Within r2SCAN meta-GGA, Be₃Co₄Ta(112) (space group No. 123) (no spin) is found to have a workfunction of 4.78 eV.
Within r2SCAN meta-GGA, FeSiB (space group Cmcm) is found to have a modulus of rigidity (G) of 89 GPa and a modulus of elasticity in tension of 225 GPa.